Calculated properties

hP12-WB2 in P63/mmc, No. 194, dilute Sc replacing W | r2SCAN (remark: with a chemical potential of -0.51 eV for the replaced atom) | impurity solution energy relative to its pure element: -1.83 eV
Cr3Sr2As2O2 in I4/mmm, No. 139, dilute N replacing O | r2SCAN (remark: with a chemical potential of -4.41 eV for the replaced atom) | impurity solution energy relative to its pure element: -0.55 eV
body-centered tetragonal In, dilute Cu solute | r2SCAN (remark: it replaces In) | impurity solution energy relative to its pure element: 0.77 eV | E_sol at the solubility limit: 1.01 eV | volume difference relative to the pure host: -17.6 Å³ per solute atom
L10 PtCo, dilute Al solute | r2SCAN (remark: it replaces Co; with a chemical potential of -0.1 eV for the replaced atom) | impurity solution energy relative to its pure element: -2.12 eV
tetragonal perovskite RuSrO3 in I4/mcm, No. 140, dilute Te solute | r2SCAN (remark: it replaces Ru; with a chemical potential of -1.12 eV for the replaced atom) | impurity solution energy relative to its pure element: 0.02 eV
Cu2Sb-type MnAlGe in P4/nmm, dilute Cr solute | r2SCAN (remark: it replaces Mn; with a chemical potential of -0.49 eV for the replaced atom) | impurity solution energy relative to its pure element: -0.33 eV
V8C7 in P4332, No. 212, dilute Sr replacing vanadium | r2SCAN (remark: with a chemical potential of -1.21 eV for the replaced atom) | impurity solution energy relative to its pure element: 5.45 eV
Ti2Bi2Sr2OF2 in I4/mmm, No. 139, dilute Se solute | r2SCAN (remark: it replaces Bi; with a chemical potential of -0.5 eV for the replaced atom) | impurity solution energy relative to its pure element: -2.16 eV
B2 AlRu in Pm-3m, No. 221, dilute Mo solute | r2SCAN (remark: it replaces Al; with a chemical potential of -1.42 eV for the replaced atom) | impurity solution energy relative to its pure element: -0.82 eV
ThSi2-type YSi2, dilute Sn solute | r2SCAN (remark: it replaces Si; with a chemical potential of 0.0 eV for the replaced atom) | impurity solution energy relative to its pure element: 1.07 eV
Al3Hf3N in Fd-3m, No. 227, dilute Sn solute | r2SCAN (remark: it replaces Al; with a chemical potential of -0.55 eV for the replaced atom) | impurity solution energy relative to its pure element: 0.48 eV
C49-TiSi2, dilute Au solute | r2SCAN (remark: it replaces Si; with a chemical potential of -0.05 eV for the replaced atom) | impurity solution energy relative to its pure element: 0.19 eV
Zn20Ni2Zr in Fd-3m, No. 227, dilute La solute | r2SCAN (remark: it replaces Zr; with a chemical potential of -2.37 eV for the replaced atom) | impurity solution energy relative to its pure element: -1.47 eV
B20 CoSi in P213, dilute Sr solute | r2SCAN (remark: it replaces Si; with a chemical potential of -0.96 eV for the replaced atom) | impurity solution energy relative to its pure element: 5.87 eV
AlB2-type YB2 in P6/mmm, No. 191, dilute P solute | r2SCAN (remark: it replaces B; with a chemical potential of -0.94 eV for the replaced atom) | impurity solution energy relative to its pure element: -2.30 eV
CuPt7 in Fm-3m, No. 225, dilute Sc solute | r2SCAN (remark: it replaces Cu; with a chemical potential of -0.66 eV for the replaced atom) | impurity solution energy relative to its pure element: -4.65 eV